- S on O's site near the interface of amorphous HfO2 on monolayer WS2, 1.3 Å into the amorphous HfO2 from interface 1, at a site bonded to 3 Hf: HISS (remark: one site in one model; includes a wider rearrangement of the stack; the same calculation in HSE06 missed its lab check) ε(+2/0) − E_VBM (monolayer WS₂) 0.76 eV